Simulation summary

Q: What does MACE-MPA-0 (machine-learned potential) give for cubic ordered Ta0.25Nb0.75Rh3 (Im-3m, No. 229)?
A: The transverse wave speed cT in a polycrystalline solid is 3.457 km s⁻¹ and the Debye temperature ΘD from the average sound velocity is 465.6 K.

Q: What does PBEsol+U give for Y substituting for Sr in Sr2GdNbO6 (P21/c) (25% Y) (remark: doubtful)?
A: The net spin magnetization integrated over the cell is 15 μ_B.

Task: estimate the HSE12 result for a (010)-oriented slab of Al2GaNiPd2Hf3 (~12 Å thick ({10-10} of the parent hexagonal lattice), outermost Pd replaced by Cu).
Answer: electronic DOS in a window of about ±0.2 eV centered on the Fermi energy 0.342 states/eV per atom

Task: estimate the PBEsol+SOC result for hexagonal GdCd3 intermetallic (P63/mmc, No. 194).
Answer: electronic DOS in a window of about ±0.2 eV centered on the Fermi energy 0.792 states/eV per atom, highest spin moment of any atom 6.802 μ_B and highest atom-resolved orbital moment mL in absolute value 0.075 μ_B

Q: What does HSE give for a neutral gallium vacancy in rhombohedral BaCa2Zn2Ga2 intermetallic (R-3m, No. 166) (28-atom simulation cell) (remark: doubtful: the average over energy may be far from the value at the Fermi level itself, and can even change the other way)?
A: The electronic DOS in a window of about ±0.4 eV centered on the Fermi energy is 0.365 states/eV per atom.

Q: What does HSE give for a neutral In vacancy (site 1 of 3) in In3Ga4AlAs8 (Cm) (32-atom cell, from the pure elements) (remark: doubtful: it includes the strain energy of another functional's geometry)?
A: The ΔEf is 4.12 eV.

Task: estimate the r²SCAN result for the tetragonal RuK2Cl4Br2 (101) surface (I4/mmm, No. 139) (11.4 Å thick film).
Answer: electron affinity χ 5.59 eV

Q: What does SevenNet-0 (machine-learned potential) give for tetragonal MnAgCuSiS4 (I-4, No. 82)?
A: The E_f is -0.46 eV/atom.